DFT results

compound	symmetry	system	theory	remark	conduction-band effective mass [m_0]
Y2Al5N7	R-3m, no. 166	-	LDA	-	0.38
Mg5Zn2O7	Immm, no. 71	-	PBEsol	-	0.31
In2Al5As7	I-4m2	+3% biaxial strain in the (110) plane	PBEsol	-	0.06
SnSi5C6	P3m1, no. 156	at 3 GPa	r²SCAN	-	0.42
Ga8Se7S	P3m1	at 1 GPa	PBE+D3(BJ)	-	0.12
SrPbHf2O6	P4/mmm, no. 123	-	SCAN	doubtful	0.81
K6TaNbO16	C2, no. 5	-	PBE	doubtful	3.81
CdSn2ZnO4	P4mm, no. 99	-	AM05	-	0.44
BaCdF2Cl2	R-3m, no. 166	-	PBE	-	0.45
GeHfO3	Amm2, no. 38	-	PW91	-	0.58
In2NbSbO8	Cm	-	r2SCAN+D3(BJ)	-	0.38
ScInAl2N4	P4/mmm, no. 123	-	r²SCAN	doubtful	0.33
Hf3ZrO8	P-4m2	+2% biaxial strain in the (100) plane	PBE	doubtful	1.15
Cs2PbGeI6	P4/mmm, no. 123	at 3 GPa	PBE	-	0.10
Ge4S3Se5	C2, no. 5	-2% biaxial strain in the (001) plane	PBE	doubtful	1.03
Si3P4	P6_3, no. 173	-	PBE	doubtful: the gap is so narrow that the bands may be inverted	0.51
In2BiSe4	P4/nnc, no. 126	-	PBEsol	-	0.28
ZnSiN2	R-3m	-	PBEsol	-	0.43
HfZrSi2O8	Pm, no. 6	-	PBEsol	doubtful	1.72
YScAlInN4	Cm	-	r²SCAN	-	0.46
LaScAl2O6	Imm2	-	PBEsol	-	1.60
Sc2InAlN4	P2/m, no. 10	-	revTPSS	-	0.47
Hf2ZrS5Se	P3m1, no. 156	+0.75% biaxial strain in the (0001) plane	PBE+D3(BJ)	-	0.67
B3N2P	Imm2, no. 44	-	PBE	-	0.33